{"compound": "Pb2ZrO2Se2", "space_group": "I4/mmm, #139", "system": "+2% uniaxial strain along [110]", "method": "SOGGA", "orientationally averaged effective hole mass (harmonic average) [m_e]": 0.264, "strain-induced change in total energy [meV/atom]": 4.878, "uniaxial stress (tension positive) [GPa]": 4.019}
{"compound": "C3H3BrN2O3", "space_group": "P2_1/m, #11", "system": "+1% biaxial strain in the (001) plane, other dimensions held", "method": "HISS", "remark": "doubtful", "orientationally averaged effective hole mass (harmonic average) [m_e]": 2.716}
{"compound": "SrBi2PbO6", "space_group": "R3, #146", "method": "PBEsol", "orientationally averaged effective hole mass (harmonic average) [m_e]": 5.647, "median optical excitation energy [eV]": 5.192}
{"compound": "Sr2LuInTe4", "space_group": "P2/m, #10", "method": "mBEEF", "orientationally averaged effective hole mass (harmonic average) [m_e]": 0.363}
{"compound": "WMo2Se4Te2", "space_group": "P3m1", "system": "+3.6% uniaxial strain along [11-20], other dimensions held", "method": "r2SCAN+D3(BJ)", "remark": "doubtful", "orientationally averaged effective hole mass (harmonic average) [m_e]": 0.879}
{"compound": "HfTiO4", "space_group": "P4/nmm", "method": "PBEsol", "remark": "doubtful", "orientationally averaged effective hole mass (harmonic average) [m_e]": 0.653}
{"compound": "C34H44", "space_group": "P-1, #2", "system": "at 4.5 GPa", "method": "rVV10", "remark": "doubtful", "orientationally averaged effective hole mass (harmonic average) [m_e]": 3.195}
{"compound": "C4H7BrINSe2", "space_group": "Cc, #9", "system": "on the lattice of C4H7BrINS2", "method": "HSE06", "remark": "doubtful", "orientationally averaged effective hole mass (harmonic average) [m_e]": 5.954}
{"compound": "CuNCO", "space_group": "Cm, #8", "system": "+1.2% uniaxial strain along [010]", "method": "TASK", "remark": "doubtful", "orientationally averaged effective hole mass (harmonic average) [m_e]": 3.871}
{"compound": "SrSnO3 (strontium tin oxide)", "space_group": "Imma, #74", "method": "GLLB-SC", "remark": "doubtful", "orientationally averaged effective hole mass (harmonic average) [m_e]": 1.960}
{"compound": "Sn5S2Se2Te", "space_group": "R3m", "method": "r2SCAN", "remark": "doubtful: the gap is so narrow that the bands may be inverted", "orientationally averaged effective hole mass (harmonic average) [m_e]": 0.226}
{"compound": "Ag2CdSiSe4", "space_group": "Pmn2_1, #31", "method": "r2SCAN", "orientationally averaged effective hole mass (harmonic average) [m_e]": 0.749, "median optical excitation energy [eV]": 5.135}
{"compound": "Li5NI2", "space_group": "Immm", "method": "HSE06", "remark": "doubtful", "orientationally averaged effective hole mass (harmonic average) [m_e]": 3.199}
{"compound": "KNaSrCaI6", "space_group": "R3, #146", "method": "PBEsol+D3(BJ)", "orientationally averaged effective hole mass (harmonic average) [m_e]": 0.901}
{"compound": "LaOH", "space_group": "F-43m, #216", "method": "vdW-DF3-opt1", "remark": "doubtful", "orientationally averaged effective hole mass (harmonic average) [m_e]": 1.400}
{"compound": "Pb3Zn3S2Se4", "space_group": "Cm, #8", "method": "mBJ", "orientationally averaged effective hole mass (harmonic average) [m_e]": 0.739}
{"compound": "C6H6Br2As2O", "space_group": "P-1, #2", "method": "r2SCAN+D3(BJ)", "remark": "doubtful", "orientationally averaged effective hole mass (harmonic average) [m_e]": 3.372}
{"compound": "K2UO4 (potassium monouranate)", "space_group": "I4/mmm, #139", "method": "r2SCAN", "remark": "doubtful", "orientationally averaged effective hole mass (harmonic average) [m_e]": 4.238}
{"compound": "ZrTiO4 (zirconium titanate)", "space_group": "Pmmm, #47", "system": "+2.4% uniaxial strain along [010]", "method": "LDA", "orientationally averaged effective hole mass (harmonic average) [m_e]": 2.562}
{"compound": "Cs2LiYI6", "space_group": "Fm-3m, #225", "system": "-1% uniaxial strain along [110]", "method": "HSE06", "remark": "doubtful", "orientationally averaged effective hole mass (harmonic average) [m_e]": 0.895}
{"compound": "CsOsF6 (caesium hexafluoroosmate(V))", "space_group": "R-3m, #166", "system": "+1% uniaxial strain along [1-100]", "method": "OFR2", "remark": "doubtful", "orientationally averaged effective hole mass (harmonic average) [m_e]": 9.156}
{"compound": "InS (indium(II) sulfide)", "space_group": "Pnnm, #58", "system": "-3% uniaxial strain along [100]", "method": "PBEsol", "remark": "doubtful: it relaxed to a cell whose proportions differ from the given one's by over 8%", "orientationally averaged effective hole mass (harmonic average) [m_e]": 0.278, "strain-induced change in total energy [meV/atom]": 1.221, "uniaxial stress (tension positive) [GPa]": -0.479}
{"compound": "Ge6SSe3Te2", "space_group": "P3m1, #156", "method": "PBEsol", "orientationally averaged effective hole mass (harmonic average) [m_e]": 0.125}
{"compound": "Mg2Sc2O5", "space_group": "P6_3/mmc, #194", "method": "PBEsol", "orientationally averaged effective hole mass (harmonic average) [m_e]": 1.526, "polycrystalline shear modulus in the Voigt-Reuss-Hill approximation [GPa]": 55.49, "Young's modulus E in the Hill approximation [GPa]": 147.8, "stiffness matrix element C11 [GPa]": 243.4, "stiffness matrix element C12 [GPa]": 151.3}